Calculated properties

low quartz (SiO$_{2}$), V$_{\mathrm{O}}$–B$_{\mathrm{Si}}$ pair, charge 0, spin 1/2, about C1 symmetry, nucleus: O with 2 Si at 1.61 to 1.63 Å, 1.63 Å from the atom with the most spin
functional: HSE
isotropic hyperfine interaction with the oxygen-17 nucleus: -50.9 MHz
anisotropic ¹⁷O hyperfine coupling constant b (A∥ = a + 2b): -12.6 MHz
e²qQ/h for ¹⁷O: -5.20 MHz
electric field gradient asymmetry parameter: 0.38
spin density integrated over the atom's Voronoi cell: 0.075 electrons
s-orbital spin population in the atom's PAW sphere: 0.006 electrons

m-HfO$_{2}$, V$_{\mathrm{O}}$–C$_{\mathrm{O}}$ pair, charge +1, spin 1/2, on the O site with 4 Hf at a mean 2.20 Å and the O site with 3 Hf at a mean 2.08 Å, about C1 symmetry, nucleus: O with 4 Hf at 2.14 to 2.26 Å, 2.59 Å from the atom with the most spin
functional: HSE
remark: this charge is never the stable one
isotropic hyperfine interaction with the oxygen-17 nucleus: -28.3 MHz
anisotropic ¹⁷O hyperfine coupling constant b (A∥ = a + 2b): -9.75 MHz
e²qQ/h for ¹⁷O: 0.88 MHz
electric field gradient asymmetry parameter: 0.86
spin density integrated over the atom's Voronoi cell: 0.063 electrons
s-orbital spin population in the atom's PAW sphere: 0.004 electrons

alpha-Al$_{2}$O$_{3}$ (#167), Fe$_{\mathrm{i}}$, charge -1, spin 1/2, about C1 symmetry, nucleus: O with 3 Al at 1.73 to 1.87 Å, 2.77 Å from the atom with the most spin
functional: PBEsol on HSE06 geometries
remark: this charge is never the stable one
isotropic hyperfine interaction with the oxygen-17 nucleus: 23.4 MHz
anisotropic ¹⁷O hyperfine coupling constant b (A∥ = a + 2b): 1.25 MHz
spin density integrated over the atom's Voronoi cell: -0.016 electrons